Calculated properties

Formula	Space group	System	experimental value	Theory	Computed band gap [eV]
InSbNAs	#160	-	-	HSE12s	0.00
Cs₂ZrCl₄Br₂	#12	-	-	vdW-DF2	2.99
TiPd₅P	#123	-	-	DFT-HSE06	0.00
RbKS	P42/mmc	-	-	DFT-HSE06	2.95
TaAl	Immm	-	TaAl (phase not stated): band gap = 0 eV (metallic, no gap)	DFT-HSE06	0.00
rock-salt CsF	-	+0.8% uniaxial strain along [001]	unstrained CsF (rock salt, Fm-3m): band gap = 9.8 eV (mostly low-temperature values)	DFT-r2SCAN	6.08
tetragonal zircon BiVO₄	#141	+4.5% uniaxial strain along [001]	-	MVS	2.54
MgBeSn₂As₄	#82	-	-	DFT-PBEsol	0.48